DFT results

Crystal; Case; Method; Remark; ¹⁷O isotropic hyperfine coupling constant [MHz]; Principal value of A(¹⁷O) with the smallest magnitude [MHz]; Principal ¹⁷O hyperfine coupling constant of intermediate magnitude [MHz]; Oxygen-17 principal hyperfine parameter A of largest magnitude [MHz]
low-density a-InGaZnO4 (ρ = 5.53 g/cm³); "O atom (neighbours Ga at 1.91 Å (which has 3 O), Zn at 1.95 Å (3 O), Zn at 2.06 Å (4 O), Zn at 2.14 Å (4 O); 2.7 Å from the defect) at an O vacancy (charge +1; the missing O was bonded to 2 Ga and 3 Zn; nearest metals Ga at 1.6 Å, Zn at 2.3 Å, Zn at 2.4 Å, Ga at 2.4 Å and Zn at 2.4 Å)"; HSE06 on r²SCAN geometries; "not checked against measurements; a learned potential made the glass; this form is never the stable one in HSE06"; -92.0; -78.0; -78.0; -119